{"formula": "clean (10-10) surface of wurtzite ZnO", "case": "surface Zn atom (bonded to 3 O, and to Cl of the adsorbate; level with the adsorbate-free surface's top heavy atom; one of 3 alike) beside the adsorbed product of the step MoO2Cl* → MoO2* + Cl* (earlier: MoO2Cl2 dissociates at its bond to Cl), coverage 0.75 × 10¹⁴ cm⁻²", "xc": "PBEsol ΔSCF on r2SCAN+rVV10 geometries", "remark": "its lab check passed, but had no case like this; the product may have lower forms", "core-level Zn 2p3/2 binding-energy shift (relative to the substrate's own line) [eV]": 0.59}
{"formula": "bare amorphous InGaZnO4", "case": "surface Zn atom (bonded to 3 O, and to Cl of the adsorbate; 1.7 Å below the adsorbate-free surface's top heavy atom) beside intact adsorbed AlCl3, coverage 0.86 per nm²", "xc": "PBEsol ΔSCF on r2SCAN+rVV10 geometries", "remark": "its lab check passed, but had no case like this; one small patch, and a learned potential made the glass", "core-level Zn 2p3/2 binding-energy shift (relative to the substrate's own line) [eV]": 0.52}